- a free-standing (100) film of 6 cation layers cut from monoclinic (P21/c) ZrO2, with 4 H2O taken up on each face per 28 Å² cell: r2SCAN+rVV10 (remark: not checked against measurements; some molecules are loosely bound and turn easily; sensitive to the arrangement of H; the k-mesh can miss a band edge) ionisation potential referenced to the higher of the two faces' vacuum levels 7.66 eV, ionization potential (IP) at the face with the lower vacuum level 7.57 eV, E_vac − E_CBM at the surface with the higher vacuum level 3.47 eV, E_vac − E_CBM on the side where the vacuum level is lower 3.38 eV, theoretical bandgap (counting any surface states) 4.19 eV